Calculated properties

compound; system; method; remark; result
interstitial Ir in a-Si:H with 10 at.% H; defect charge +1, EF at mid-gap, mean over cells (lowest-energy site in each); HSE06 on r2SCAN geometries; "not checked against measurements; a learned potential made the glass; the glass settled further in some cells"; dissolution energy with respect to a free Ir atom -7.38 eV
hydroxylated monoclinic HfO2(-111) surface (2.3 terminal OH/nm², 2.3 bridging OH/nm²); "surface Hf atom (bonded to 6 O, and to I of the adsorbate; 1.8 Å below the adsorbate-free surface's top heavy atom; one of 2 alike) beside intact adsorbed SiI4, surface coverage 0.76 nm⁻²"; r2SCAN on r2SCAN+rVV10 geometries; "partly dissociated, with a bond stretched by over 18%; at best metastable, as a reacted form is lower"; "Bader charge on Hf in the ground state 2.62 e; Q_Bader of Hf (final state, incl. core-hole charge) 2.73 e; difference between the highest and lowest initial-state Hf 4f7/2 shifts of like atoms 0.12 eV"
vacancy-compensated Eu-doped ZrO2 in the antipolar Pbca structure, 6.25% Eu on cation sites, 1.56% V_O on O sites; fully relaxed, single Zr30Eu2O63 SQS; DFT (PBEsol); not checked against measurements; total energy relative to the ferroelectric orthorhombic phase (Pca21) -5.3 meV per formula unit
tetragonal (P42/nmc) phase of HfO2 doped with Cr on 12.5% of cation sites, with 3.12% of the O sites vacant for charge compensation; fully relaxed, single Hf28Cr4O62 SQS; HSE06 on r2SCAN+rVV10 geometries; "not checked against measurements; the tetragonal cell is distorted, and is tetragonal only on average"; calculated bandgap energy (counting any defect levels) 3.20 eV
cubic CeO2; B at an interstitial site (B_{i}), chemical potentials referenced to the elemental phases; r2SCAN with HSE06 band edges; "a lower state may be missing; not checked against measurements"; "midgap formation energy -2.07 eV; defect charge state q (EF at midgap) 3 e"
one F atom replacing one O atom in amorphous In-Ga oxide (In:Ga atomic ratio 1:1); O site, d(Ga–O) = 1.84, 1.86 Å and d(In–O) = 2.08 Å in the defect-free cell; HISS; "a learned potential made the glass; not checked against measurements; one site in one model"; Fermi level, counted upwards from the conduction band minimum, at which the ion takes two electrons and parts into a neutral O vacancy and a distant ion (charge +1) 0.40 eV
hydroxylated m-ZrO2(-111) at a bridging OH coverage of 4.5 nm⁻²; "surface Zr atom (bonded to 6 O and H; 1.3 Å below the adsorbate-free surface's top heavy atom) beside the adsorbed product of the step O-H* + SiH2Cl2 → O-SiH2Cl* + HCl, surface coverage 0.75 nm⁻²"; PBEsol ΔSCF on r2SCAN+rVV10 geometries; "its lab check passed, but had no case like this; the product may have lower forms; less sure for a transition metal in a compound"; zirconium 3d5/2 core-electron binding energy shift (ΔCEBE) from the same level in the substrate 0.10 eV
vacancy-compensated La-doped Hf0.75Zr0.25O2 in the antipolar Pbca structure, 6.25% La on cation sites, 1.56% V_O on O sites; fully relaxed, single Hf23Zr7La2O63 SQS; DFT-LDA; not checked against measurements; "pseudocubic lattice parameter, shortest axis 4.986 angstrom; middle pseudocubic lattice parameter 5.051 angstrom; max(apc, bpc, cpc) 5.213 angstrom"